We ran RPBE ΔSCF on r2SCAN+rVV10 geometries on a surface Co atom (bonded to 9 Co, and to Cl of the adsorbate; 0.1 Å above the adsorbate-free surface's top heavy atom; one of 3 alike) beside reacted SiHCl3 (split into Cl2Si (on Co), H (on Co) and Cl (on Co)) on pristine Co(0001) (adsorbed at an areal density of 1.19/nm²) (remark: its lab check passed, but had no case like this; other products may be lower; about the mean of a spin-split line) and found that its Co 2p3/2 core-level shift with respect to the substrate line is -0.21 eV. When a surface Co atom (bonded to 7 Si, and to Si of the adsorbate; 0.4 Å below the adsorbate-free surface's top heavy atom) beside reacted Si2Cl6 (split into Cl5Si2 (on Co) and Cl (on Co and Si)) on clean Si-Co-Si trilayer-terminated CoSi2(111) (adsorbed at an areal density of 0.91/nm²) is calculated with PBEsol ΔSCF on r2SCAN+rVV10 geometries (remark: its lab check passed, but had no case like this; other products may be lower), the Co 2p3/2 core-level shift with respect to the substrate line is 0.12 eV.